First-principles data

rev-vdW-DF2 predicts that the bond-breaking step MoO₂I₂* → MoO₂I* + iodine adatom on molybdenum (321) with a preadsorbed CO density of 7.2 nm⁻² (A = 1.11 nm²) (remark: this method missed its lab check on clean surfaces' barriers; the saddle has no imaginary mode on a rigid slab; the surface itself rearranges; the layer rearranges into a higher form than its reference, and a lower one may exist) has an E_TS − E(gas-phase reactant) of -4.59 eV and a change in transition-state energy from the clean surface, with both energies relative to the gas of 2.28 eV. RPBE//rev-vdW-DF2 predicts that the reaction N2H4* → NH2NH* + H* on Ru(0001) precovered with 2.9 CH2CHCH2 per nm² (1.02 nm² cell) (remark: any barrier to entering the layer is left out) has an E_TS − E(gas-phase reactant) of 0.79 eV. rev-vdW-DF2 predicts that the reaction IrH(CO)4* → IrH(CO)3* + CO* on Ir(111) precovered with 5.8 NH per nm² (1.03 nm² cell) (remark: this method missed its lab check on clean surfaces' barriers; the layer rearranges into a higher form than its reference, and a lower one may exist; an earlier saddle may be higher) has an E_TS − E(gas-phase reactant) of -2.61 eV. rev-vdW-DF2 gives the formation of CH₃CH(CH₂)OH* and H* from CH₃CH(CH₃)OH* on the Rh(111) slab with Cp preadsorbed at a surface density of 1.9 nm⁻² (A = 1.57 nm²) (remark: this method missed its lab check on clean surfaces' barriers; any barrier to entering the layer is left out) an E_TS − E(gas-phase reactant) of 0.02 eV.